Calculated properties

Q: What does r²SCAN+rVV10 give for a surface Si atom (bonded to 4 Ni and Si, and to C of the adsorbate; 0.2 Å above the adsorbate-free surface's top heavy atom; one of 2 alike) beside reacted AlMe3 (split into C2H6Al (on Ni and Si) and CH3 (on Si)) on pristine (010) facet of Pnma NiSi (smallest lattice constant b) (at a coverage of 0.89/nm²) (remark: the thin slab distorts; the surface is metastable, as it has a lower form; other products may be lower)?
A: The shortest bond length Si-Ni is 2.28 Å, the longest bond length Si-Ni is 2.49 Å, the bond length Si-Si is 2.49 Å and the bond length Si-C (to the adsorbate) is 1.89 Å.